According to MACE-MPA-0 (machine-learned potential), YCo2Ag [P4/mmm] has a lowest ω_opt(Γ) (< 0 if imaginary) of 73.07 cm⁻¹. At the DFT (r2SCAN) level, Fe1 Mn2 Ti3 [P4/mmm, No. 123] (+3% biaxial strain in (001), no Poisson relaxation) (remark: doubtful) shows a N(E) within ~0.2 eV of EF of 1.040 states/eV per atom, a spin polarization ratio near the Fermi energy of -39.06 %, a maximum atom-resolved spin moment of 2.724 μ_B, a strain energy of 13.14 meV/atom and an average in-plane normal stress (+ tensile, − compressive) of 3.104 GPa. At the PET-OMat-S (machine-learned potential) level, Ga5AlPN5 [P3m1] shows a mean atomic volume of 12.8 Å3/atom. At the DFT (r2SCAN) level, AlSiP [R3m] shows a Debye temperature from elastic constants of 592.1 K. At the DFT (r2SCAN) level, pyrochlore Lu2Ti2O7 [Fd-3m] (+1% uniaxial strain along [001]) shows a lowest ω_opt(Γ) (< 0 if imaginary) of -25.03 cm⁻¹, a direction-averaged optical dielectric constant of 5.477, a polarization-averaged long-wavelength refractive index of 2.340 and a birefringence n∥ − n⊥ relative to the optic axis of 0.011. According to DFT (r2SCAN), CuHg2BS4 [I-4] (+1.5% uniaxial strain along [100]) has a mean atomic volume of 19.3 Å3/atom. According to BLYP, F6 Fe1 Mn1 [R-3, No. 148] (remark: not the ground state) has a net magnetization of 1.06 Bohr magnetons per atom. According to HISS, Au3 Mg1 Mn2 [P4/mmm, No. 123] (remark: not the ground state) has a calculated electronic band gap of 0.00 eV.